{"formula": "SbS2", "sg": "C2/m, No. 12", "case": "n-type carriers", "xc": "r2SCAN + spin-orbit coupling", "highest power factor over relaxation time (300 K) [×10¹⁰ W/(m K² s)]": 11, "highest power factor over relaxation time (600 K) [×10¹⁰ W/(m K² s)]": 20, "highest power factor over relaxation time (900 K) [×10¹⁰ W/(m K² s)]": 31}
{"formula": "Sr2AlSiP", "sg": "P21/m", "case": "holes", "xc": "HSE06 + spin-orbit coupling", "highest power factor over relaxation time (300 K) [×10¹⁰ W/(m K² s)]": 5.6, "highest power factor over relaxation time (600 K) [×10¹⁰ W/(m K² s)]": 15, "highest power factor over relaxation time (900 K) [×10¹⁰ W/(m K² s)]": 24}
{"formula": "BiCuW2O8", "sg": "P-1", "case": "electrons", "xc": "HSE06 + spin-orbit coupling", "highest power factor over relaxation time (300 K) [×10¹⁰ W/(m K² s)]": 12, "highest power factor over relaxation time (600 K) [×10¹⁰ W/(m K² s)]": 25, "highest power factor over relaxation time (900 K) [×10¹⁰ W/(m K² s)]": 31}
{"formula": "Ta2Co2AlSb", "sg": "I-42d, No. 122", "case": "hole carriers", "xc": "HSE06 + spin-orbit coupling", "highest power factor over relaxation time (with a coefficient of at least 100 microvolt per K, 300 K) [×10¹⁰ W/(m K² s)]": 9.9}
{"formula": "SrCaZnSb2", "sg": "Cmc21, No. 36", "case": "hole carriers", "xc": "HSE06 + spin-orbit coupling", "highest power factor over relaxation time (300 K) [×10¹⁰ W/(m K² s)]": 2.8, "highest power factor over relaxation time (600 K) [×10¹⁰ W/(m K² s)]": 9.1, "highest power factor over relaxation time (900 K) [×10¹⁰ W/(m K² s)]": 17}
{"formula": "In2SeS2", "sg": "I41md", "case": "holes", "xc": "r2SCAN + spin-orbit coupling", "highest power factor over relaxation time (300 K) [×10¹⁰ W/(m K² s)]": 8.8, "highest power factor over relaxation time (600 K) [×10¹⁰ W/(m K² s)]": 12, "highest power factor over relaxation time (900 K) [×10¹⁰ W/(m K² s)]": 13}
{"formula": "TiNb2O7", "sg": "Cm", "case": "electrons", "xc": "HSE06 + spin-orbit coupling", "highest power factor over relaxation time (300 K) [×10¹⁰ W/(m K² s)]": 6.2, "highest power factor over relaxation time (600 K) [×10¹⁰ W/(m K² s)]": 10, "highest power factor over relaxation time (900 K) [×10¹⁰ W/(m K² s)]": 13}
{"formula": "CdSiP2", "sg": "I-42d", "case": "holes", "xc": "HSE06 + spin-orbit coupling", "highest power factor over relaxation time (with a coefficient of at least 100 microvolt per K, 300 K) [×10¹⁰ W/(m K² s)]": 28}
{"formula": "Ba5As2O2", "sg": "Ima2", "case": "holes", "xc": "r2SCAN + spin-orbit coupling", "highest power factor over relaxation time (300 K) [×10¹⁰ W/(m K² s)]": 11, "highest power factor over relaxation time (600 K) [×10¹⁰ W/(m K² s)]": 15, "highest power factor over relaxation time (900 K) [×10¹⁰ W/(m K² s)]": 17}
{"formula": "orthorhombic sodium tetrafluoroborate", "case": "n-type carriers", "xc": "HSE06 + spin-orbit coupling", "highest power factor over relaxation time (300 K) [×10¹⁰ W/(m K² s)]": 3.3, "highest power factor over relaxation time (600 K) [×10¹⁰ W/(m K² s)]": 9.3, "highest power factor over relaxation time (900 K) [×10¹⁰ W/(m K² s)]": 17}
{"formula": "Cd5OS4", "sg": "I-4m2, No. 119", "case": "n-type carriers", "xc": "HSE06 + spin-orbit coupling", "highest power factor over relaxation time (300 K) [×10¹⁰ W/(m K² s)]": 1.6, "highest power factor over relaxation time (600 K) [×10¹⁰ W/(m K² s)]": 4.4, "highest power factor over relaxation time (900 K) [×10¹⁰ W/(m K² s)]": 7.7}
{"formula": "zinc tin phosphide", "sg": "P-4m2, No. 115", "case": "n-type carriers", "xc": "HSE06 + spin-orbit coupling", "highest power factor over relaxation time (300 K) [×10¹⁰ W/(m K² s)]": 5.2, "highest power factor over relaxation time (600 K) [×10¹⁰ W/(m K² s)]": 21, "highest power factor over relaxation time (900 K) [×10¹⁰ W/(m K² s)]": 50}
{"formula": "Cs3BP2", "sg": "C2/c, No. 15", "case": "n-type carriers", "xc": "r2SCAN + spin-orbit coupling", "highest power factor over relaxation time (with a coefficient of at least 100 microvolt per K, 300 K) [×10¹⁰ W/(m K² s)]": 10}
{"formula": "K4Be3O5", "sg": "C2/c", "case": "electrons", "xc": "r2SCAN + spin-orbit coupling", "highest power factor over relaxation time (300 K) [×10¹⁰ W/(m K² s)]": 3.0, "highest power factor over relaxation time (600 K) [×10¹⁰ W/(m K² s)]": 8.0, "highest power factor over relaxation time (900 K) [×10¹⁰ W/(m K² s)]": 16}
{"formula": "CaGe(BO3)2", "sg": "R-3, No. 148", "case": "hole carriers", "xc": "HSE06 + spin-orbit coupling", "highest power factor over relaxation time (300 K) [×10¹⁰ W/(m K² s)]": 23, "highest power factor over relaxation time (600 K) [×10¹⁰ W/(m K² s)]": 29, "highest power factor over relaxation time (900 K) [×10¹⁰ W/(m K² s)]": 30}
{"formula": "Ba2NdBiO6", "sg": "C2/m", "case": "electrons", "xc": "HSE06", "highest power factor over relaxation time (300 K) [×10¹⁰ W/(m K² s)]": 5.8, "highest power factor over relaxation time (600 K) [×10¹⁰ W/(m K² s)]": 20, "highest power factor over relaxation time (900 K) [×10¹⁰ W/(m K² s)]": 38}
{"formula": "hafnium(IV) nitride", "sg": "C2/m, No. 12", "case": "hole carriers", "xc": "r2SCAN + spin-orbit coupling", "remark": "The undoped crystal's own electrons and holes change the coefficient by 10 μV/K or more up to 10¹⁸ per cm³ at 900 K, and the second set's often at heavier doping and lower temperature too. Those values hang on the gap, and on giving electrons and holes the same relaxation time. r2SCAN usually makes a gap too narrow. HSE06 gives these bands a gap of 1.88 eV", "highest power factor over relaxation time (300 K) [×10¹⁰ W/(m K² s)]": 16, "highest power factor over relaxation time (600 K) [×10¹⁰ W/(m K² s)]": 42, "highest power factor over relaxation time (900 K) [×10¹⁰ W/(m K² s)]": 71}
{"formula": "beta-bismuth triborate", "sg": "P21/c, No. 14", "case": "hole carriers", "xc": "HSE06 + spin-orbit coupling", "highest power factor over relaxation time (300 K) [×10¹⁰ W/(m K² s)]": 8.8, "highest power factor over relaxation time (600 K) [×10¹⁰ W/(m K² s)]": 16, "highest power factor over relaxation time (900 K) [×10¹⁰ W/(m K² s)]": 21}
{"formula": "SnS", "sg": "Cmc21", "case": "electrons", "xc": "r2SCAN + spin-orbit coupling", "highest power factor over relaxation time (with a coefficient of at least 100 microvolt per K, 300 K) [×10¹⁰ W/(m K² s)]": 4.1, "highest power factor over relaxation time (with a coefficient of at least 100 microvolt per K, 600 K) [×10¹⁰ W/(m K² s)]": 46}
{"formula": "CaBi2O6", "sg": "P42/mnm, No. 136", "case": "n-type carriers", "xc": "r2SCAN + spin-orbit coupling", "remark": "The undoped crystal's own electrons and holes change the coefficient by 10 μV/K or more up to 10¹⁸ per cm³ at 300 K, up to 10¹⁹ at 600 K and up to 10¹⁹ at 900 K, and the second set's often at heavier doping and lower temperature too. Those values hang on the gap, and on giving electrons and holes the same relaxation time. r2SCAN usually makes a gap too narrow. HSE06 gives these bands a gap of 0.99 eV", "highest power factor over relaxation time (300 K) [×10¹⁰ W/(m K² s)]": 2.0, "highest power factor over relaxation time (600 K) [×10¹⁰ W/(m K² s)]": 5.3, "highest power factor over relaxation time (900 K) [×10¹⁰ W/(m K² s)]": 9.5}
{"formula": "half-Heusler LaPdBi", "case": "n-type carriers", "xc": "r2SCAN + spin-orbit coupling", "remark": "The undoped crystal's own electrons and holes change the coefficient by 10 μV/K or more up to 10¹⁹ per cm³ at 300 K, up to 10²⁰ at 600 K and up to 10²⁰ at 900 K, and the second set's often at heavier doping and lower temperature too. Those values, of which some even have their sign reversed, hang on the gap, and on giving electrons and holes the same relaxation time. HSE06 gives these bands a gap of 0.24 eV", "highest power factor over relaxation time (300 K) [×10¹⁰ W/(m K² s)]": 23, "highest power factor over relaxation time (600 K) [×10¹⁰ W/(m K² s)]": 53, "highest power factor over relaxation time (900 K) [×10¹⁰ W/(m K² s)]": 85}
{"formula": "half-Heusler ThNiSn", "case": "hole carriers", "xc": "r2SCAN + spin-orbit coupling", "remark": "The undoped crystal's own electrons and holes change the coefficient by 10 μV/K or more up to 10¹⁹ per cm³ at 300 K, up to 10²⁰ at 600 K and up to 10²⁰ at 900 K, and the second set's often at heavier doping and lower temperature too. Those values, of which some even have their sign reversed, hang on the gap, and on giving electrons and holes the same relaxation time. HSE06 gives these bands a gap of 0.20 eV", "highest power factor over relaxation time (300 K) [×10¹⁰ W/(m K² s)]": 17, "highest power factor over relaxation time (600 K) [×10¹⁰ W/(m K² s)]": 41, "highest power factor over relaxation time (900 K) [×10¹⁰ W/(m K² s)]": 56}
{"formula": "dolomite-type BaSn(BO3)2", "case": "hole carriers", "xc": "HSE06 + spin-orbit coupling", "remark": "The holes are so heavy that they may hop rather than move in bands, which the calculation assumes", "highest power factor over relaxation time (300 K) [×10¹⁰ W/(m K² s)]": 22, "highest power factor over relaxation time (600 K) [×10¹⁰ W/(m K² s)]": 21, "highest power factor over relaxation time (900 K) [×10¹⁰ W/(m K² s)]": 20}
{"formula": "K2ScSi4O10F", "sg": "I4/m, No. 87", "case": "hole carriers", "xc": "HSE06 + spin-orbit coupling", "highest power factor over relaxation time (300 K) [×10¹⁰ W/(m K² s)]": 8.9, "highest power factor over relaxation time (600 K) [×10¹⁰ W/(m K² s)]": 10, "highest power factor over relaxation time (900 K) [×10¹⁰ W/(m K² s)]": 9.9}
{"formula": "gamma-lead tetragermanate", "case": "n-type carriers", "xc": "HSE06 + spin-orbit coupling", "highest power factor over relaxation time (300 K) [×10¹⁰ W/(m K² s)]": 9.5, "highest power factor over relaxation time (600 K) [×10¹⁰ W/(m K² s)]": 19, "highest power factor over relaxation time (900 K) [×10¹⁰ W/(m K² s)]": 22}
{"formula": "Au3AsS3", "sg": "R3c", "case": "electrons", "xc": "HSE06 + spin-orbit coupling", "highest power factor over relaxation time (300 K) [×10¹⁰ W/(m K² s)]": 16, "highest power factor over relaxation time (600 K) [×10¹⁰ W/(m K² s)]": 34, "highest power factor over relaxation time (900 K) [×10¹⁰ W/(m K² s)]": 44}
{"formula": "Ba2ZrTiN4", "sg": "P4mm", "case": "holes", "xc": "HSE06 + spin-orbit coupling", "highest power factor over relaxation time (300 K) [×10¹⁰ W/(m K² s)]": 26, "highest power factor over relaxation time (600 K) [×10¹⁰ W/(m K² s)]": 64, "highest power factor over relaxation time (900 K) [×10¹⁰ W/(m K² s)]": 96}
{"formula": "Y2Be2GeO7", "sg": "P-421m, No. 113", "case": "n-type carriers", "xc": "HSE06 + spin-orbit coupling", "highest power factor over relaxation time (300 K) [×10¹⁰ W/(m K² s)]": 2.9, "highest power factor over relaxation time (600 K) [×10¹⁰ W/(m K² s)]": 7.8, "highest power factor over relaxation time (900 K) [×10¹⁰ W/(m K² s)]": 13}
{"formula": "Mg6HfO8", "sg": "Fm-3m, No. 225", "case": "hole carriers", "xc": "r2SCAN + spin-orbit coupling", "highest power factor over relaxation time (300 K) [×10¹⁰ W/(m K² s)]": 26, "highest power factor over relaxation time (600 K) [×10¹⁰ W/(m K² s)]": 34, "highest power factor over relaxation time (900 K) [×10¹⁰ W/(m K² s)]": 37}
{"formula": "Rb7Au5O2", "sg": "Immm, No. 71", "case": "hole carriers", "xc": "r2SCAN + spin-orbit coupling", "remark": "The undoped crystal's own electrons and holes change the coefficient by 10 μV/K or more up to 10¹⁸ per cm³ at 600 K and up to 10²⁰ at 900 K, and the second set's often at heavier doping and lower temperature too. Those values, of which some even have their sign reversed, hang on the gap, and on giving electrons and holes the same relaxation time. r2SCAN usually makes a gap too narrow", "highest power factor over relaxation time (300 K) [×10¹⁰ W/(m K² s)]": 4.4, "highest power factor over relaxation time (600 K) [×10¹⁰ W/(m K² s)]": 4.2, "highest power factor over relaxation time (900 K) [×10¹⁰ W/(m K² s)]": 3.7}
{"formula": "PtSiSb", "sg": "Pbca, No. 61", "case": "hole carriers", "xc": "HSE06 + spin-orbit coupling", "highest power factor over relaxation time (300 K) [×10¹⁰ W/(m K² s)]": 21, "highest power factor over relaxation time (600 K) [×10¹⁰ W/(m K² s)]": 53, "highest power factor over relaxation time (900 K) [×10¹⁰ W/(m K² s)]": 74}
{"formula": "TiRhBi", "sg": "F-43m", "case": "holes", "xc": "r2SCAN + spin-orbit coupling", "remark": "The undoped crystal's own electrons and holes change the coefficient by 10 μV/K or more up to 10¹⁹ per cm³ at 900 K, and the second set's often at heavier doping and lower temperature too. Those values hang on the gap, and on giving electrons and holes the same relaxation time", "highest power factor over relaxation time (300 K) [×10¹⁰ W/(m K² s)]": 11, "highest power factor over relaxation time (600 K) [×10¹⁰ W/(m K² s)]": 40, "highest power factor over relaxation time (900 K) [×10¹⁰ W/(m K² s)]": 75}